formula & system & theory & remark & result \\
\hline
[1$\bar{2}$10]-tilt (10$\bar{1}$4) symmetric grain boundary in hexagonal close-packed rhenium & - & r²SCAN & not checked against measurements & ideal work of separation 5.46 J/m^2 \\
vacuum-separated Hf$_{0.5}$Zr$_{0.5}$O$_{2}$ (101) slab containing 8 cation planes and constructed from the non-centrosymmetric orthorhombic structure (space group Pca2_1) & polar c axis, layer-by-layer Hf/Zr ordering, NH$_{2}$⁻ and H⁺ adsorbed on the positive and negative faces respectively, each at 1 per 37 Å² & HSE06 on r2SCAN+rVV10 geometries & not checked against measurements & surface energy σ (mean of both faces, relative to the crystal and free NH3 at 0 K) 1.33 J/m^2; energy with respect to the bulk monoclinic (P21/c) phase and isolated NH$_{3}$ at 0 K 448.2 meV per cation; parent-crystal ΔE vs. bulk monoclinic (P21/c) 66.5 meV per cation; reaction energy relative to the bare film per pair of charges added to the surfaces, with uptake of NH$_{3}$ (negative if favorable) -2.143 eV \\